Ba3Zn3AsP2H3 in #146 | MACE-MPA-0 (machine-learned potential) | lowest optical phonon at the zone centre (negative if imaginary): 62.90 cm⁻¹